Computed values

r2SCAN+rVV10 gives the removal of one surface atom as GeO(g) on initially bare Ge(100), with buckled dimers (p(2×2)), after adsorbing 0.8 O per nm² (1.28 nm² cell) (remark: not checked against measurements; a rebuilt layer, which a real surface needn't reach; an upper bound) an E_removal (easiest site found, any ligands from the surface) of 3.58 eV.
r2SCAN + T-matrix and Boltzmann transport predicts that O on P's site in zinc-blende InP in F-43m (charge -1, no free-carrier scattering) (remark: this method missed its lab check on dopants that give free carriers; the defect's scattering is probably a little low) has a κph (T = 300 K, n_def = 1 × 10¹⁷ cm⁻³) of 64.0 W/m-K, a κL at room temperature with 1 × 10¹⁸ defects/cm³ of 62.3 W/m-K, a phonon thermal conductivity at room temperature and a defect density of 1 × 10¹⁹ cm⁻³ of 51.4 W/m-K, a κ_latt(300 K) at a defect concentration of 1×10²⁰ cm⁻³ of 28.8 W/m-K and a κL at room temperature with 1 × 10²¹ defects/cm³ of 13.3 W/m-K.
PW6B95-D3(BJ) on a saddle from the learned potential OrbMol-v2 predicts that the gas-phase oxidative addition CuCp + H2 → CuH2Cp (remark: not checked against measurements; DFT didn't confirm this saddle) has a transition-state electronic energy relative to the separated reactants (triplet path) of 269.5 kJ/mol.
r2SCAN+rVV10 predicts that the band of the skeletal bend at N bonded to two C and Hf (mixed with the skeletal bend at Hf bonded to three N and O; 3 modes per cell) at the reacting site after the step Hf(NEtMe)4 → Hf(NEtMe)3* + NEtMe* on bare α-quartz SiO2(0001), closed by siloxane bridges (in-plane cell area of 1.4 nm²) (remark: the product may have lower forms) has a proportion of the band due to the named motion of 43 %.
r2SCAN+rVV10 gives the band of the bend of OH bonded to three Mg (the higher in wavenumber of 2 such; 4 modes per cell) at the reacting site after the step O-H* + HfCl4 → O-HfCl3* + HCl on hydroxylated MgO(111), with 13.1 bridging OH per nm² (in-plane cell area of 0.9 nm²) (remark: not checked against measurements; the product may have lower forms) an IIR per cell (E ⊥ surface) of 72 km/mol.
HSE gives amorphous indium gallium zinc oxide (In:Ga:Zn = 4:1:1 in atomic ratio) with interstitial fluorine (fluoride site at q = -1, F–In bond lengths 2.16, 2.26 and 2.38 Å, EF at the CBM, referenced to ½F2) (remark: a learned potential made the glass; not checked against measurements; one site in one model) a charged-state formation energy (q = -1) of -2.71 eV.
r²SCAN gives Al-substituting Si at the [001] symmetric tilt Σ5 (210) grain boundary in CsCl-type NiAl (substituted for Al where the boundary is most open, one solute atom per 0.73 nm² of grain boundary) (remark: not checked against measurements) a ΔE_seg from a substitutional site in bulk NiAl (negative = attractive) of -0.26 eV.
transition-state theory on rev-vdW-DF2//r2SCAN+rVV10 gives the reaction SiH3CH3(g) → SiH2CH3* + H* (dissociative adsorption; SiH2CH3 goes to the Ge atom and H to the Si atom) at the two atoms of one dimer (bare Si and bare Ge) on clean (001) surface of silicon with 2×1 periodicity (A = 2.36 nm² per surface cell) (remark: r2SCAN+rVV10 missed its lab check on barriers) a log k (base 10, s⁻¹) referenced to the adsorbed state, T = 800 °C of 10.1 and a log k (base 10, s⁻¹) referenced to the adsorbed state, T = 1000 °C of 10.5.
r²SCAN gives a Zn atom (bonded to 5 O; to 4 O without the defect; 2.97 Å from the defect) at interstitial H (charge -1; as H on metal; nearest metals Zn at 1.7 Å, Zn at 1.7 Å, Zn at 2.4 Å, Zn at 2.5 Å and Zn at 3.0 Å) in a-InGaZnO4 model prepared by cooling at 270 K/ps (remark: such values missed their lab check; a learned potential made the glass; usually not the lowest form at this charge; the sign means little, as η is near 1) a ⁶⁷Zn NMR quadrupolar coupling parameter C_Q of -24.9 MHz and a ηQ of 0.93.
optB88-vdW//r2SCAN+rVV10 gives the reaction [C11H19O2]* + Ru(tmm)(CO)3 → [C11H19O2]Ru(tmm)(CO)2* + CO (Ru(tmm)(CO)3 = tricarbonyl(trimethylenemethane)ruthenium) at a full inhibitor layer of 2,2,6,6-tetramethyl-3,5-heptanedione (enol) (bound by Hthd → C11H19O2* + ½ H2; 1.3 per nm²) on Cu(111) (clean surface) (A = 1.48 nm² per cell) (remark: not checked against measurements; from a constrained structure, not a true saddle) an apparent activation energy relative to the separated reactants of 1.34 eV and an activation barrier relative to the adsorbed state of 1.63 eV.
r2SCAN on r2SCAN+rVV10 geometries predicts that a C atom (bonded to 3 H and Zr) of gaseous methoxo(methyl)bis(methylcyclopentadienyl)zirconium (Zr(MeCp)2Me(OMe)) (free molecule) has a Bader atomic charge q(C) in the electronic ground state of -0.42 e and a q_Bader(C) with the core hole (hole charge included) of -1.23 e.
DD-RSH-CAM predicts that carbon substituting for oxygen (C_O) in monoclinic tungsten oxide (WO3) in P2_1/c (4e Wyckoff site, 2 W neighbours, mean distance 1.97 Å) (remark: this charge state isn't settled) has a d_min(C–O), q = +6 of 1.26 Å, an off-centre displacement of the C atom at charge +6 of 2.40 Å, a d_min(C–O), q = +5 of 1.26 Å and an off-centre displacement of the C atom at charge +5 of 2.39 Å.
transition-state theory on HSE06-D3(BJ)//r2SCAN+rVV10 with a ωB97M-V cluster correction gives the reaction PCl3(g) → PCl2* + Cl* (dissociative adsorption) at the two atoms of one dimer (bare Si and bare Si) on (001)-oriented Si with an otherwise Cl-saturated 2×1 surface reconstruction (in-plane supercell area of 2.36 nm²) (remark: r2SCAN+rVV10 missed its lab check on barriers) a decadic logarithm of the unimolecular rate constant (s⁻¹) for reaction of the adsorbed complex at 1000 °C of 12.2.
transition-state theory on rev-vdW-DF2//r2SCAN+rVV10 predicts that the reaction N-H* + WOCl4 → N-WOCl3* + HCl on amorphous Si3N4, surface groups: 4.3 NH2/nm² + 4.3 NH/nm² (in-plane cell area 1.16 nm², pressure of the gas 10 Pa) (remark: not checked against measurements; its edge-sharing tetrahedra may be unusually reactive; one patch of a glass that a learned potential made; the slab has a lower form) has an Arrhenius activation energy of the gaseous product's desorption step, 250 °C of 0.20 eV and a base-10 logarithm of the product desorption rate constant in s⁻¹ at 250 °C of 12.6.
CCSD(T)//PBE0-D3(BJ) gives the gas-phase reaction SbMe3 + NH3 → SbMe2(NH2) + CH4 (remark: not checked against measurements) a ΔH_298K for the reaction of -15.2 kJ/mol.
PBE0-D3(BJ)//ωB97X-D3(BJ) predicts that the gas-phase dissociation nPrCHO → CH2CHO + C2H5 (parent molecule: butanal) (remark: not checked against measurements) has a bond dissociation energy D_0 of 3.32 eV.